First-principles data

One Kr atom in amorphous Zr2Al2O7 (at one cell's bottleneck, in a ring of 2 Al, 3 Zr and 5 O atoms, centred 1.44 Å from the nearest atom of the undisturbed glass, closest contact Kr to O 2.47 Å) was studied in r2SCAN+rVV10 (remark: a learned potential made the glass; bonds of the glass change; a lower path may be missing), where its length of the jump through the saddle point equals 2.7 angstrom, its Δr_max of the glass atoms (initial to final state of the jump) equals 2.2 angstrom, its energy barrier for that single jump from its higher-energy side at coarser settings equals 1.43 eV and its activation energy for that single hop out of the deeper well (coarser computational settings) equals 2.11 eV.
One Ne atom in amorphous phase of ZnSnO3 (at one cell's bottleneck, in a ring of 2 Sn, 4 Zn and 6 O atoms, centred 1.44 Å from the nearest atom of the undisturbed glass, closest contact Ne to O 2.18 Å) was studied in r2SCAN+rVV10 (remark: a learned potential made the glass; bonds of the glass change), where its length of the jump through the saddle point equals 3.9 angstrom, its Δr_max of the glass atoms (initial to final state of the jump) equals 1.5 angstrom, its energy barrier for that single jump from its higher-energy side at coarser settings equals 1.30 eV and its activation energy for that single hop out of the deeper well (coarser computational settings) equals 1.39 eV.
Within r2SCAN+rVV10, one H2O molecule in amorphous phase of Na2Si2O5 (at one cell's bottleneck, in a ring of 4 Na, 2 Si and 6 O atoms, centred 1.45 Å from the nearest atom of the undisturbed glass, closest contact H to O 1.53 Å) (remark: a learned potential made the glass; bonds of the glass change; for the intact gas, which may also react with the glass; a lower path may be missing) is found to have a length of the jump through the saddle point of 3.2 angstrom, a Δr_max of the glass atoms (initial to final state of the jump) of 1.6 angstrom, an energy barrier for that single jump from its higher-energy side at coarser settings of 0.33 eV and an activation energy for that single hop out of the deeper well (coarser computational settings) of 0.67 eV.
Within r2SCAN+rVV10, one N2 molecule in amorphous phase of Y2Si2O7 (at one cell's bottleneck, in a ring of 3 Y, 2 Si and 5 O atoms, centred 1.74 Å from the nearest atom of the undisturbed glass, closest contact N to O 2.27 Å) (remark: a learned potential made the glass; bonds of the glass change; a lower path may be missing) is found to have a length of the jump through the saddle point of 4.6 angstrom, a Δr_max of the glass atoms (initial to final state of the jump) of 0.7 angstrom, an energy barrier for that single jump from its higher-energy side at coarser settings of 1.85 eV and an activation energy for that single hop out of the deeper well (coarser computational settings) of 2.04 eV.
Within r2SCAN+rVV10, one Kr atom in 7 at.% F-doped silica glass (SiOF) modeled as Si36F8O68 (at one cell's bottleneck, in a ring of 10 Si and 10 O atoms, centred 1.65 Å from the nearest atom of the undisturbed glass, closest contact Kr to F 2.71 Å) (remark: the glass is a bond-switching model) is found to have a length of the jump through the saddle point of 2.8 angstrom, a Δr_max of the glass atoms (initial to final state of the jump) of 1.5 angstrom, an energy barrier for that single jump from its higher-energy side at coarser settings of 0.15 eV and an activation energy for that single hop out of the deeper well (coarser computational settings) of 0.38 eV.
One Ar atom in amorphous phase of TiSi2O6 (at one cell's bottleneck, in a ring of 3 Ti, 4 Si and 7 O atoms, centred 2.19 Å from the nearest atom of the undisturbed glass, closest contact Ar to O 2.59 Å) was studied in r2SCAN+rVV10 (remark: a learned potential made the glass), where its length of the jump through the saddle point equals 6.6 angstrom, its Δr_max of the glass atoms (initial to final state of the jump) equals 0.8 angstrom, its energy barrier for that single jump from its higher-energy side at coarser settings equals 1.09 eV and its activation energy for that single hop out of the deeper well (coarser computational settings) equals 1.23 eV.